## amorphous SiO2 surface bearing 4.1 OH groups per nm², reaction [CH3O3S]* + Ru(tmm)(CO)3 → [CH3O3S]Ru(tmm)(CO)2* + CO (Ru(tmm)(CO)3 = tricarbonyl(trimethylenemethane)ruthenium) at a full inhibitor layer of methanesulfonic acid (bound by MeSO3H + OH* → CH3SO3* + H2O; 3.4 per nm²), less one molecule per cell,, A = 1.45 nm², P = 10 Pa
transition-state theory on ωB97M-V//r²SCAN+rVV10 results
remark: not checked against measurements; an unconfirmed saddle; one patch of a glass that a learned potential made; the slab has a lower form; with estimated vibrations
log10 of the rate constant of the reaction from the adsorbed state in s⁻¹ (250 °C): -5.6